Simulation summary

Tutton's salt Cs$_2$Ni(SO$_4$)$_2$·6H$_2$O by r2SCAN+U → C46 0.1 GPa
KNaTe (space group Pnma) by r2SCAN+rVV10 → C44 16.1 GPa, C55 11.4 GPa, C66 13.8 GPa